Simulation summary

non-crystalline InGaZnO4 formed by cooling at 3 kelvin per picosecond, In atom (bonded to 5 O; 3.74 Å from the defect) at an O vacancy holding one H (charge +1; as H on metal; the missing O was bonded to 3 Ga; nearest metals Ga at 1.6 Å, Ga at 2.1 Å, Ga at 2.7 Å, Ga at 2.8 Å and In at 3.3 Å) / DFT-r2SCAN (remark: such values missed their lab check, which had only other elements; a learned potential made the glass; includes a lasting rearrangement of the glass) / ¹¹⁵In NQCC (C_Q): -242 MHz / ηQ: 0.32
amorphous In-Zn-O with In:Zn = 2:1, In atom (bonded to 5 O; 3.69 Å from the defect) at interstitial H (charge -1; as H on metal; nearest metals Zn at 1.6 Å, In at 2.1 Å, In at 3.1 Å, In at 3.6 Å and Zn at 3.6 Å) / DFT-r2SCAN (remark: such values missed their lab check, which had only other elements; a learned potential made the glass; usually not the lowest form at this charge) / ¹¹⁵In NQCC (C_Q): -181 MHz / ηQ: 0.78
In2O3 in the amorphous state, In atom (bonded to 6 O; 2.95 Å from the defect) at interstitial H (charge +1; as a hydroxyl; nearest metals In at 2.5 Å, In at 2.6 Å, In at 2.9 Å, In at 3.1 Å and In at 3.3 Å) / HSE06 on r2SCAN geometries (remark: such values missed their lab check, which had only other elements; a learned potential made the glass; the structure isn't a minimum in HSE06) / ¹¹⁵In NQCC (C_Q): -149 MHz
amorphous phase of In-Ga-Zn-O with 3:1:2 cation stoichiometry, In atom (bonded to 5 O at 2.07 to 2.23 Å) (the lower in coupling of 2 such), defect-free, melt-quenched sample 2 / DFT-r2SCAN (remark: such values missed their lab check, which had only other elements; a learned potential made the glass) / ¹¹⁵In NQCC (C_Q): -246 MHz / ηQ: 0.71
amorphous In-Ga oxide (In:Ga = 3:1), In atom (bonded to 6 O; 2.56 Å from the defect) at interstitial H (charge +1; as a hydroxyl; nearest metals In at 2.6 Å, In at 2.7 Å, In at 2.8 Å, Ga at 2.9 Å and In at 3.5 Å) / LAK on r2SCAN geometries (remark: such values missed their lab check, which had only other elements; a learned potential made the glass) / ¹¹⁵In NQCC (C_Q): 168 MHz